LDA gives Cd2SSe (space group P4/mmm) a Fermi-surface average of vF of 4.007 10⁵ m/s. MACE-MPA-0 (machine-learned potential) predicts that AgInW2O8 (space group P2/c) (-2.4% biaxial strain in the (001) plane, other dimensions held) has a strain energy of 9.258 meV atom⁻¹ and a mean in-plane stress (negative in compression) of -5.057 GPa.